According to r2SCAN+U, VPoCl₆ (P3̄1m) has a calculated density of 3.26 g/cm³.

According to r²SCAN, BaIClF (I4/mmm) has an E_form of -2.64 eV atom⁻¹.

At the r²SCAN level, Ti₃Fe₄Sb₃ (P3m1) (remark: the magnetic order is undecided) shows a net spin moment of 0.00 μB/atom.

At the r²SCAN level, KIO4 (I41/a) shows a calculated density of 3.71 g/cm³, an E_hull (compound itself excluded from the hull) of 78 meV per atom and a cohesion energy of 3.00 eV atom⁻¹. As measured, it has a density of 3.618 g/cm³ (tetragonal, H0_4).

According to r2SCAN+rVV10, HBr₂ (P2₁/c) has an E_form of -0.16 eV atom⁻¹.

According to r2SCAN+rVV10, YCuOSe (P4mm) has a net spin moment of 0.00 μB/atom.

According to r²SCAN, SrEuZr2O6 (Cmmm) has an E_form of -3.55 eV atom⁻¹.

According to r²SCAN, Sc₂MgCu₂ (P4/mbm) has a modulus of rigidity of 21.9 GPa and an E of 60 GPa.

At the r²SCAN level, Cu₂Fe₂TeS₃ (C2) shows a maximum altermagnetic splitting ΔE_max of 0.39 eV, an average altermagnetic spin splitting of 0.083 eV and a stabilization energy of the best altermagnetic state over the best non-altermagnetic state of 65.2 meV per magnetic atom.

According to HSEsol, Rb₂CuInBr₆ (Fm3̄m) has an E_form of -1.23 eV atom⁻¹.

At the r2SCAN+rVV10 level, CuCdSCl (P2/m) shows an E_form of -0.73 eV atom⁻¹.

According to HSE06, Re₂Te₃S (P1̄) has a computed direct band gap of 1.21 eV.

According to r²SCAN, Co9NiH2 (R-3m) has a mean atomic volume of 9.4 Å³ per atom.

At the r2SCAN+U level, Li₂MnF₄ (I4/mmm) shows a mean atomic volume of 10.7 Å³ per atom.

At the r2SCAN+U level, Sr₂FeO₄ (I4/mmm) shows an E_form of -2.52 eV atom⁻¹.

According to r2SCAN+U, MnTeO3 (R-3) has an E_form of -1.56 eV atom⁻¹.